{"formula": "H_i defect in amorphous In-Ti oxide, cation ratio In:Ti = 5:1", "case": "charge -1, hydroxyl O bonded to In at 2.20, 2.31 and 2.36 Å, next O at 1.98 Å from H", "xc": "r2SCAN", "remark": "a learned potential made the glass; this method's wavenumbers just missed their lab check", "harmonic ν(O-H) [cm-1]": 3646, "O-H bond length [Å]": 0.970, "H Bader charge [e]": 0.58}